Simulation summary

gaseous Sb(SH)3 was studied in PBE0-D3(BJ), where its interatomic distance between the central antimony atom and the sulfur atom of the ligand equals 2.421 angstrom, its intrinsic atomic orbital charge on the central Sb equals 0.72 e and its net atomic charge of the central antimony atom by Bader partitioning equals 1.19 e.